We ran B3LYP-D4/C-PCM with no outer waters on [Hg(NH₃)₂(H₂O)₃]2+ (solvent: water) (singlet trigonal-bipyramidal complex) and found that its internuclear distance between the most positively charged H and the O bonded to it is 0.971 Å, its zero-point energy correction is 383.8 kJ mol⁻¹ and its mercury coordination number (CN) is 5.
We ran B3LYP-D4/C-PCM with no outer waters on [In(C₂H₃N₃)(H₂O)₅]³⁺(aq) (octahedral, singlet, ligand bound by 1 ring N, protonated at ring N; ligand, in any protonation state: 1,2,4-triazole) and found that its internuclear distance between the most positively charged H and the O bonded to it is 0.974 Å, its zero-point energy correction is 490.2 kJ mol⁻¹ and its indium coordination number (CN) is 6.
We ran B3LYP-D4/C-PCM with no outer waters on [Fe(C₂H₄NO₂)(H₂O)₄]+ in water (octahedral, quintet, ligand bound by 1 amine N and 1 carboxyl O; ligand, in any protonation state: glycinate) and found that its internuclear distance between the most positively charged H and the O bonded to it is 0.971 Å, its zero-point energy correction is 436.4 kJ mol⁻¹ and its iron coordination number (CN) is 6.
When [BiCl₄(H₂O)₂]⁻(aq) (singlet state, octahedral geometry) is calculated with B3LYP-D4/C-PCM with no outer waters, the internuclear distance between the most positively charged H and the O bonded to it is 0.972 Å, the zero-point energy correction is 130.8 kJ mol⁻¹ and the bismuth coordination number (CN) is 6.